crystal  symmetry  system  theory  remark  result
amorphous 2:1:3 indium-gallium-zinc oxide  -  O atom (bonded to 2 In and 2 Zn; 2.92 Å from the defect) at an O vacancy holding one H (charge -1; as H on metal; the missing O was bonded to 1 In and 3 Zn; nearest metals Zn at 2.0 Å, Zn at 2.2 Å, In at 2.2 Å, Zn at 2.4 Å and Zn at 3.2 Å)  r²SCAN  such values missed their lab check; a learned potential made the glass; it may ionize in a larger cell; metals trap two of the electrons, and in HSE06 such forms are almost never as stable as charge +1; the sign means little, as η is near 1  quadrupole coupling C_Q of ¹⁷O 2.42 MHz; field-gradient asymmetry η 0.94
hydroxylated α-cristobalite SiO2(101) (single silanols, 4.9 OH/nm²)  -  C atom (in C4H13N2O3Si; bonded to 3 H and N; one of 3 alike) of the adsorbed product of the step O-SiH(NMe2)2* + O3 → O-SiH(NMe2)(NMeCH2-OOOH)* (earlier: SiH(NMe2)3 binds at O-H and loses NMe2 as HNMe2), at a coverage of 0.61/nm²  PBEsol ΔSCF on r²SCAN+rVV10 geometries  its lab check passed, but had no case like this; the product may have lower forms  core-level C 1s binding energy (from the vacuum level of the adsorbate-free surface, calibrated to one measured line) 291.34 eV
6-atom Nb nucleus on a Ta(110) substrate  -  lowest-energy non-flat-lying structure  r²SCAN+rVV10  -  shortest Nb-Nb distance within the cluster 2.55 Å; shortest distance to a surface Ta atom 2.59 Å; net Bader charge on the cluster -0.24 e; net Hirshfeld spin moment on the cluster 0.0 μB; adhesion energy against the free cluster frozen in this shape (positive if bound) 20.43 eV
the reaction SiF2I* → SiFI* + F* on Si/Ti-terminated Ti5Si3(0001)  -  -  harmonic transition-state theory on r²SCAN+rVV10//rev-vdW-DF2  the same calculation in rev-vdW-DF2 missed its lab check on barriers; run without spin, with rev-vdW-DF2's change with spin added; the program warned about an electronic state; the barrier may be too low, as DFT didn't follow the whole path  log10 of the forward rate constant in s⁻¹ (200 °C) 6.1; log10 of the forward rate constant in s⁻¹ (300 °C) 7.3; log10 of the forward rate constant in s⁻¹ (400 °C) 8.1; log10 of the backward rate constant in s⁻¹ (300 °C, per site at unit coverages) -1.8
c-In2O3  -  nearest-neighbor Mg(In)–Zr(In) pair, defect charge 0, sites: In (6 × O at 2.18 Å) and In (6 × O at 2.13–2.23 Å)  r²SCAN  -  Bader charge of O (mean over 2 atoms 1.4 Å from the defect's centre) -1.35 e; Bader charge of O (one atom 2.5 Å from the defect's centre) -1.33 e; Bader charge of O (mean over 2 atoms 2.8 Å from the defect's centre) -1.33 e; Bader charge of O (one atom 2.9 Å from the defect's centre) -1.32 e; Bader charge of In (one atom 2.9 Å from the defect's centre) 1.93 e; Bader charge of O (one atom 3.1 Å from the defect's centre) -1.32 e
gaseous RuCp(CO)  -  name: carbonyl(cyclopentadienyl)ruthenium  binary-encounter-Bethe (BEB) theory on G0W0 levels//ωB97X-D3(BJ)  not checked against measurements  total electron-impact ionization cross section at 50 eV 21.5 Å²; total electron-impact ionization cross section at 70 eV 22.6 Å²; total electron-impact ionization cross section at 100 eV 22.0 Å²; total electron-impact ionization cross section at 200 eV 17.6 Å²; total electron-impact ionization cross section at 500 eV 10.4 Å²; total electron-impact ionization cross section at 1000 eV 6.36 Å²
reaction Ru(Me-amd)2(CO)2* → Ru(Me-amd)(CO)2* + Me-amd* on Ru(0001)  -  Me-amd: N,N'-dimethylacetamidinate  harmonic transition-state theory on optB88-vdW//rev-vdW-DF2  the same calculation in rev-vdW-DF2 missed its lab check on barriers; DFT didn't follow the whole path  log10 of the forward rate constant in s⁻¹ (200 °C) 11.4
rutile GeO2  -  nearest-neighbor Sb(Ge)–Si(Ge) pair, charge +1, C2v symmetry, atom: the defect's Si, with 6 O as neighbours  RPBE at r²SCAN's lattice  -  single-atom (Einstein) wavenumber (stiffest axis, with all other atoms held) 594 cm-1
amorphous In-Ga-Zn oxide (In:Ga:Zn = 3:1:2)  -  O atom (bonded to 3 In and 1 Zn; 3.70 Å from the defect) at an O vacancy (charge +2; the missing O was bonded to 2 In, 1 Ga and 1 Zn; nearest metals In at 2.0 Å, Ga at 2.1 Å, In at 2.6 Å, Zn at 2.8 Å and Zn at 3.2 Å)  HSE06 on r²SCAN geometries  such values missed their lab check; a learned potential made the glass; includes a lasting rearrangement of the glass  quadrupole coupling C_Q of ¹⁷O 1.95 MHz
initially bare tetragonal SrTiO3(001), TiO2-ended, after adsorbing 0.8 HCl per nm²  -  1.21 nm² cell  HSE06//r²SCAN+rVV10  -  shift of the vacuum level from the unmodified surface (against the potential deep in the slab) 0.62 eV
Ru(EtCp)2 adsorbed on bare wurtzite ZnO(10-10)  -  coverage 0.54 × 10¹⁴ cm⁻², molecular state  r²SCAN+rVV10  -  shortest bond from adsorbate Ru to surface Zn 2.85 Å; largest change in Ru-C bond length on adsorption 0.047 Å; largest change in C-C bond length on adsorption 0.015 Å
α-Al2O3  R-3c  Pt(Al) center, charge +2, spin 1/2, about C1 symmetry, nucleus: O with 4 Al at 1.85 to 2.00 Å, 3.49 Å from the atom with the most spin  r²SCAN on HSE06 geometries  in a test radical the isotropic part was over 25% off the all-electron value  isotropic ¹⁷O hyperfine coupling a -5.08 MHz; axial ¹⁷O hyperfine coupling b (A∥ = a + 2b) -6.67 MHz
bixbyite Y2O3 exposing an adsorbate-free (111) plane  -  C atom (in C5H7O2; bonded to O and 2 C; one of 2 alike) of reacted acetylacetone (enol) (split into C5H7O2 (on Y) and H (on O)), at a coverage of 0.52/nm²  PBEsol ΔSCF on r²SCAN+rVV10 geometries  its lab check passed, but had no case like this; other products may be lower; less sure, as electrons probably drifted into a level that the hole pulls down  core-level C 1s binding energy (from the vacuum level of the adsorbate-free surface, calibrated to one measured line) 291.91 eV
anatase TiO2  -  Cu(Ti) center, M_tot = 3 μ_B at q = 0, M_tot = 2 μ_B at q = -1  DD-r²SCAN  the same atoms are lower as another defect; such values missed their lab check  vertical emission energy if radiative (electron capture at charge 0) 1.83 eV
extra O atom at an interstitial site near the amorphous ZrO2/amorphous Al2O3 interface  -  z = 2.6 Å into a-Al2O3 (z = 0 at interface 2), bonding neighbors: q = +2, 2 Al + 1 O, and q = -2, 3 Al  HISS  one site in one model; the defect moves or rebonds away from this site; not converged with the cell's size; its depth differs with its charge; the same calculation in HSE06 missed its lab check  effective correlation energy U (charge -1) -0.49 eV
amorphous InGaZnO4  -  H atom (neighbours Zn at 1.62 Å (which has 3 O), In at 1.90 Å (5 O); nearest O at 2.70 and 2.80 Å) at interstitial H (charge -1; as H on metal; nearest metals Zn at 1.6 Å, In at 1.9 Å, Zn at 2.5 Å, Ga at 3.5 Å and Ga at 3.5 Å)  HSE06 on r²SCAN geometries  such values missed their lab check, which had only other elements; a learned potential made the glass; usually not the lowest form at this charge  quadrupole coupling C_Q of ²H 0.084 MHz; field-gradient asymmetry η 0.16
Al(dmap)(CH3)2 adsorbed on Al-terminated NiAl(100)  -  dmap: 1-dimethylamino-2-propoxide  RPBE//rev-vdW-DF2  the same calculation in rev-vdW-DF2 missed its lab check; some starts fell apart, so it may be short-lived  adsorption energy (negative if bound) -0.56 eV; formation energy (against Al(s), CH4(g), H2O(g), NH3(g) and H2(g)) 5.25 eV
hexagonal La2O3  P-3m1  nearest-neighbor N(O)–N(O) pair, charge +1, spin 1/2, on the O site with 6 La at a mean 2.73 Å and the O site with 4 La at a mean 2.39 Å, about Cs symmetry, nucleus: O with 4 La at 2.36 to 2.46 Å, 4.8 Å from the atom with the most spin  r²SCAN on HSE06 geometries  this charge is never the stable one  quadrupole coupling eQVzz/h of ¹⁷O -0.45 MHz; net spin on the atom (in its Voronoi cell) 0.005 electrons
polar orthorhombic (Pca21) HfO2 with Eu on 18.8% of the cation sites and compensating vacancies on 4.69% of the O sites  -  stress-free, one quasi-random Hf26Eu6O61 cell, single domain, axis 1 the long one and 3 along the polarization as counted from fluorite  LDA  not checked against measurements; the polar phase is strongly distorted; a more distorted form of the stress-free polar phase is lower  elastic constant C44 71 GPa; elastic constant C55 65 GPa; elastic constant C66 69 GPa
(001) facet of monoclinic-phase HfO2, fluorinated to 7.6 bridging F per nm²  -  N atom (bonded to N, and to Hf of the surface) of intact adsorbed N2, at a coverage of 0.95/nm²  r²SCAN ΔSCF on r²SCAN+rVV10 geometries  not checked against measurements; one of several forms of this termination; the surface is metastable, as it has a lower form  initial-state part of the N 1s shift (relative to N bonded to N in gaseous N2) 1.47 eV
ZrO2/SiO2/(001) Si heterostructure  -  Zr atom (bonded to 5 O at 1.98 to 2.20 Å; 8.6 Å from the defect's centre; 0.7 Å into the amorphous SiO2 from the SiO2/ZrO2 interface nearest the channel's upper face) at interstitial H (charge +1; 0.9 Å into the Si from the Si/SiO2 interface at the channel's upper face) in a stack  HSE06  one small model of the interface  intrinsic-atomic-orbital (IAO) charge of Zr (ground state) 1.73 e
H2O2 oxidation of the Si–H bond in Si(OSiH3)2(SiH3)-H in water in the presence of HCl (cluster model of native oxide on Si)  -  3 more explicit waters, c(etchant) = 1 mol/L, etchant preassembled, oxidation in one step  PBE0-D3(BJ)/SMD//B3LYP-D4  this method missed its lab check; the change with temperature is unreliable; another saddle is lower in this method  log10 of the Eyring rate per bond in s⁻¹ (80 °C, 1 mol/L of preassociated etchant) -5.9
β-Ga2O3(010) slab with a fluorinated surface holding 11.6 F per nm²  -  ligand transfer F* + BCl3 → Cl* + BFCl2, which hands Cl to a top Ga atom (originally bonded to 3 F and 2 O), 1.37 nm² slab cell  r²SCAN+rVV10  not checked against measurements; the ligand ends on another atom; the surface is metastable, as it has a lower form  reaction energy (from the separated reactants to the separated products) -0.93 eV
reaction MoCp2Cl2* + H* → MoCp2Cl* + HCl* on Mo(110)  -  -  harmonic transition-state theory on r²SCAN+rVV10//rev-vdW-DF2  the same calculation in rev-vdW-DF2 missed its lab check on barriers; the barrier may be far too high, as the path may not begin at the reactant's lowest pose; the path's real top is probably higher; probably too high; only an estimate, as no saddle converged  log10 of the forward rate constant in s⁻¹ (200 °C, per site at unit coverages) -19.0; log10 of the forward rate constant in s⁻¹ (300 °C, per site at unit coverages) -13.0; log10 of the forward rate constant in s⁻¹ (400 °C, per site at unit coverages) -8.7
H2O2-mediated Si–O bond scission in the SiO2 model cluster SiF3-OSiH3 in water without cleavage of the etchant's O–O bond  -  3 additional explicit waters, etchant concentration 1 mol/L, associative mechanism, alternative to the lowest-energy path located  ωB97M-V/C-PCM//B3LYP-D4  this method missed its lab check  Gibbs energy barrier at 25 °C (largest rise from the reactants or any minimum reached first) 77.5 kJ/mol
BaF2  Fm-3m  fluorite structure, uniaxial tension along [111], all other stress components relaxed  r²SCAN  -  true tensile stress (at 15% tensile strain) 6.16 GPa; true tensile stress (at 17.5% tensile strain) 6.05 GPa; true tensile stress (at 20% tensile strain) 5.77 GPa
W(110) + 0.5 ML O (2×1, 3-fold hollow) + 7.1 Cl(ads) per nm²  -  1.13 nm² slab cell  r²SCAN+rVV10  a rebuilt layer, which a real surface needn't reach; from a provisional projection  mean Cl-W ICOHP (added Cl bonded to 3 W) -2.04 eV; mean Cl-W bond order ICOBI (added Cl bonded to 3 W) 0.29
amorphous In-Ga-Zn oxide (In:Ga:Zn = 3:1:1)  -  H atom (neighbours Zn at 1.64 Å (which has 3 O), In at 1.85 Å (5 O); nearest O at 2.36 and 2.66 Å) at an O vacancy with one H 4.0 Å away (charge -1; as H on metal; the missing O was bonded to 2 In and 2 Zn; the metals nearest to the vacant site are Ga at 1.6 Å, In at 1.6 Å, Zn at 2.1 Å, Ga at 3.2 Å and Zn at 3.4 Å)  LAK on r²SCAN geometries  such values missed their lab check, which had only other elements; a learned potential made the glass; it may ionize in a larger cell; metals trap two of the electrons, and in HSE06 such forms are almost never as stable as charge +1  quadrupole coupling C_Q of ²H 0.092 MHz; field-gradient asymmetry η 0.03
aqueous Si(CH=CH2)(CH3)2-OSiH3  -  reactant state, dash marks the bond to be attacked  ωB97M-V/SMD//B3LYP-D4  -  Si-O Wiberg bond order (bond to the leaving group) 0.71; intrinsic atomic orbital charge on the central Si 1.57 e; intrinsic atomic orbital charge on the leaving O -1.01 e; HOMO energy -9.855 eV; LUMO energy (may be a diffuse state) 1.034 eV
amorphous In-Ga-Zn oxide (In:Ga:Zn = 1:1:2)  -  O atom (bonded to 2 In and 2 Ga at 1.91 to 2.42 Å), defect-free, quenched sample 7  LAK on r²SCAN geometries  such values missed their lab check; a learned potential made the glass; the sign means little, as η is near 1  quadrupole coupling C_Q of ¹⁷O 2.83 MHz
antipolar orthorhombic (Pbca) Hf0.5Zr0.5O2 with Al on 3.12% of the cation sites, Sc on 3.12% of the cation sites and compensating vacancies on 1.56% of the O sites  -  stress-free, one quasi-random Hf15Zr15AlScO63 cell  PBEsol  not checked against measurements  energy relative to the polar Pca21 phase -11.3 meV per formula unit
freestanding (111)-oriented monoclinic ZrO2 (P21/c) thin film with a thickness of 6 cation layers  -  unpassivated slab, 1 La in place of Zr and 1 interstitial H per 49 Å² in-plane cell, dopants in the second cation plane from the surface  one-shot HSE06 on r²SCAN+rVV10 orbitals and geometries  not checked against measurements  solution energy (taking up hexagonal La2O3 and H2O and giving off monoclinic ZrO2) -0.042 eV per La